DFT results

Crystal & Space group & System & Method & Mean NN distance [angstrom] & Film thickness (nucleus to nucleus) [angstrom] & Minimum distance between any two atoms [angstrom] \\
\hline
Ge3C & P-6m2 & (11-20) surface plane, 7.2 Å film & PBEsol & 2.095 & 7.043 & 1.352 \\
ordered Ge0.5Si0.5O2 & Cc & (010) surface plane, 8.9 Å film & PBE & 1.659 & 6.949 & 1.609 \\